Computed values

CoNiCu2 (P-6m2, No. 187) by HSE06 -> net magnetization 0.73 μ_B/atom